DFT results

Crystal & Space group & Case & Theory & Density of electronic states g(E) within roughly 0.4 eV on either side of the Fermi level [states/eV per atom] \\
\hline
GaTi2N & P63/mmc & C_{N}, 12.5% C & WC & 0.428 \\
Nb3Ir & Pm-3n & Ga substituting for Ir, 12.5% Ga & r²SCAN & 0.716 \\